First-principles data

When Pt2Si in P-62m is calculated with rev-vdW-DF2, the density of states within about 0.2 eV of the Fermi level is 0.204 states/eV per atom.

When VSi3C4 in P3m1, #156 (constrained to the ZrSi3C4 lattice) is calculated with LDA (remark: doubtful), the density of states within about 0.2 eV of the Fermi level is 0.300 states/eV per atom and the spin polarisation near the Fermi level is -8.73 %.

We ran PBEsol on Zn2Sb2O5 in P-3m1, #164 (constrained to the Cd2Sb2O5 lattice) (remark: doubtful) and found that its density of states within about 0.2 eV of the Fermi level is 0.053 states/eV per atom.

We ran PBE on tin antimonide in P4/mmm, #123 (+1.5% [110] uniaxial strain) and found that its density of states within about 0.2 eV of the Fermi level is 0.567 states/eV per atom, its energy relative to the unstrained cell is 0.354 meV/atom and its uniaxial stress, positive in tension is 0.190 GPa.

When Ga4N3Bi in P-4m2, #115 is calculated with PBE, the density of states within about 0.2 eV of the Fermi level is 0.269 states/eV per atom.

We ran PBEsol on Ti3NbSi2Ge2 in Pmmm, #47 (+2.25% [010] uniaxial strain) (remark: doubtful: the k-mesh, or the interpolation on it, may be too coarse) and found that its density of states within about 0.2 eV of the Fermi level is 0.621 states/eV per atom.

When hexagonal close-packed columbium is calculated with AM05, the density of states within about 0.2 eV of the Fermi level is 1.302 states/eV per atom.

We ran SCAN on TaVP2 in Imm2 (remark: doubtful) and found that its density of states within about 0.2 eV of the Fermi level is 0.216 states/eV per atom.